formula & system & theory & remark & proportion of the conduction-band-edge state localised in layer 5 from the bottom [%] & proportion of the conduction-band-edge state localised in layer 6 from the bottom [%] \\
\hline
6-layer WS$_2$ with AbA BcB CaC AbA BcB CaC stacking & sites labeled bottom to top, uppercase for anions and lowercase for cations & HSE06 on r2SCAN+rVV10 geometries & not checked against measurements & 0.00 & 0.00 \\